Simulation summary

monoclinic-phase HfO2 (-111), bare prior to replacing O with 2 Cl (1.5 per square nanometre), recoil ejection of HfCl from the surface, HfCl with its bridging ligands kicked collectively along the outward normal, 6 Hf–O + 1 Hf–Cl + 1 Cl–Hf bonds to the surface, Hf depth 2.49 Å below the top atom, cell area 1.31 nm², 0 K by r2SCAN meta-GGA => ⟨d(Hf-O)⟩ to the surface before the kick 2.13 Å, d(Hf–Cl) for the bond to the surface before the kick 3.41 Å, d(Cl–Hf) for the bond to the surface before the kick 2.54 Å, intra-group Hf-Cl bond length in the unkicked structure 2.63 Å, total Bader charge of the group before recoil 1.92 e, q_Bader of the kicked Hf (before the kick) 2.60 e